PBEsol on r2SCAN geometries predicts that the recoil ejection of Al from the surface of hydroxylated α-Al2O3(0001) with 15.3 bridging OH per nm² (outward normal impulse on the aluminum atom, bound to the surface via 6 oxygen neighbors and recessed 1.76 Å from the highest atom, 1.37 nm² simulation cell at 0 K) (remark: not checked against measurements) has an energy to remove a neutral Al atom to infinity without relaxation of 16.84 eV.
r2SCAN+rVV10 on r2SCAN geometries predicts that the recoil ejection of SiHCl from the surface of (100) face of Si0.5Ge0.5, 2×1 reconstructed and covered with one hydrogen per dimer atom, after gaining 3.3 HCl units per square nanometer (SiHCl launched as a whole along the outward normal, its Si having 2 bonds to surface Ge and lying 3.49 Å below the outermost atom, 1.22 nm² surface cell, T = 0 K) (remark: not checked against measurements) has a neutral SiHCl removal energy at frozen geometry of 4.34 eV.
RPBE on r2SCAN geometries gives the recoil ejection of WH from the surface of surface obtained by adding 3.5 H atoms per nm² to bare W(110) (kick along the outward normal to the group WH as a whole with ligands that it shared with its neighbours, which has 10 W-W and 2 H-W bonds to the surface and whose W lies 1.06 Å below the highest atom, 0.85 nm² cell at 0 K) (remark: the same calculation in r2SCAN missed its lab check on differences between elements' cohesive energies) a neutral WH removal energy at frozen geometry of 10.13 eV.
HSE06 on r2SCAN geometries predicts that the recoil ejection of HfF from the surface of fluorinated monoclinic HfO2 (001) bearing 7.6 bridge-bonded F/nm², then modified by 0.9/nm² substitutions of 2 F for an O (outward normal recoil of the whole HfF group, 3 Hf-O and 3 Hf-F bonds to the surface, Hf 1.70 Å below the highest atom, 1.06 nm² cell at 0 K) (remark: not checked against measurements) has a neutral HfF removal energy at frozen geometry of 21.03 eV.
r2SCAN+rVV10 on r2SCAN geometries gives the recoil ejection of OSiF2(OH) from the surface of non-crystalline SiO2 with free OH, rearranged, then with added HF at an areal density of 5.5 nm⁻² (1.45 nm² cell, 0 K, initial velocity along the outward normal given to the whole OSiF2(OH) unit, which is anchored by 1 O-Si bond and whose O sits 2.54 Å below the top atom) (remark: not checked against measurements; a learned potential made the glass) a neutral OSiF2(OH) removal energy at frozen geometry of 7.84 eV.
RPBE on r2SCAN geometries gives the recoil ejection of O from the surface of TiN(100) with each replaced N exchanged for 2 O, 11.2 per nm², starting from the bare surface (outward normal impulse on the oxygen atom, bound to the surface via 2 titanium neighbors and recessed 0.08 Å from the highest atom, 0.71 nm² simulation cell at 0 K) (remark: not checked against measurements) an energy to remove a neutral O atom to infinity without relaxation of 8.69 eV.
HSE06 on r2SCAN geometries gives the recoil ejection of Si from the surface of clean β-Si3N4 (0001) surface after reconstruction (outward normal impulse on the silicon atom, bound to the surface via 4 nitrogen neighbors and recessed 0.61 Å from the highest atom, 1.50 nm² simulation cell at 0 K) (remark: not checked against measurements) an energy to remove a neutral Si atom to infinity without relaxation of 14.87 eV.
r2SCAN+rVV10 on r2SCAN geometries predicts that the recoil ejection of Ge from the surface of Cl-terminated Ge(100)-(2×1) (one Cl per dimer atom) (kick along the outward normal to Ge, 4 Ge-Ge bonds to the surface, 3.28 Å below the highest atom, 1.28 nm² cell at 0 K) (remark: the same calculation in r2SCAN missed its lab check on differences between elements' cohesive energies) has an energy to remove a neutral Ge atom to infinity without relaxation of 7.41 eV.
RPBE on r2SCAN geometries gives the recoil ejection of Mo from the surface of surface obtained by adding 1.2 N atoms per nm² to bare Mo(110) (Mo given momentum along the outward surface normal, 10 Mo-Mo and 1 Mo-N bonds to the rest of the surface, Δz = 1.10 Å below the highest atom, 0.84 nm² cell, 0 K) (remark: the same calculation in r2SCAN missed its lab check on differences between elements' cohesive energies) an energy to remove a neutral Mo atom to infinity without relaxation of 6.86 eV.
PBEsol on r2SCAN geometries predicts that the recoil ejection of AlF from the surface of surface obtained by adding 21.8 F atoms per nm² to bare Al(111) (AlF incl. shared ligands, outward surface-normal kick, 3 Al-Al, 5 Al-F, 1 F-Al surface bonds, Al 1.01 Å below the top atom, 0.83 nm² cell, 0 K) (remark: the same calculation in r2SCAN missed its lab check on differences between elements' cohesive energies) has a neutral AlF removal energy at frozen geometry of 10.21 eV.
DFT (r2SCAN) gives the recoil ejection of H from the surface of monoclinic ZrO2(001) after hydroxylation, with 7.5 bridging OH per nm² (H recoil perpendicular to and away from the surface, outermost site, 1 H–O surface bond, cell area 1.07 nm², 0 K) (remark: not checked against measurements) an energy to remove a neutral H atom to infinity without relaxation of 5.12 eV.
DFT (r2SCAN) predicts that the recoil ejection of I from the surface of Si(111), with one H on each top Si atom, then modified (H replaced by I: 0.9 per nm²) (kick along the outward normal to the I atom, which has 1 I-Si bond to the surface and is outermost, 1.15 nm² cell at 0 K) (remark: this method missed its lab check on differences between elements' cohesive energies) has an energy to remove a neutral I atom to infinity without relaxation of 3.10 eV.